With r²SCAN with HSE06's shift, we obtain for a-Hf0.47Zr0.28Ta0.13Al0.12O2.005 (remark: a learned potential made the glass) a computed Tauc-plot optical bandgap of 5.05 eV and a refractive index (633 nm) of 2.085.